First-principles data

| crystal | space group | theory | remark | enthalpy of formation [eV/atom] |
|---|---|---|---|---|
| ordered MgGeP1.5As0.5 | Pm | WC | doubtful: it includes the strain energy of another functional's geometry | -0.19 |